1. Fe3GeO4 [I-42m], under 6 GPa: OFR2 (remark: not the ground state) DOS within ~0.2 eV of EF 0.461 states/eV per atom, spin polarization near the Fermi level -99.96 %, largest single-site spin moment (m_max) 3.612 μ_B